| Formula | Symmetry | Case | Theory | ε(3+/2+) − E_v [eV] |
|---|---|---|---|---|
| monoclinic rubidium lanthanum tungstate | No. 12 | Mg(La) defect | r2SCAN with HSE06 band edges | 0.18 |